Within HSE, F on O's site next to N on O's site in InGaZnO4 in P2/m (Ga and Zn ordered in rows, charge +1, spin 1/2, on the O site with 2 Ga and 2 Zn at a mean 2.03 Å and the O site with 3 In and 1 Zn at a mean 2.12 Å, about Cs symmetry, nucleus: O with 1 Ga at 1.96 Å and 3 In at 2.19 to 2.24 Å, 2.81 Å from the atom with the most spin, mean of 2 alike) is found to have a ¹⁷O principal hyperfine coupling constant (smallest in magnitude) of -3.07 MHz, a principal component of A(¹⁷O) with the second-largest magnitude of -3.24 MHz, a largest-magnitude principal value of the ¹⁷O hyperfine tensor of -16.9 MHz and a core-polarization contribution to the ¹⁷O isotropic hyperfine coupling constant of 3.55 MHz.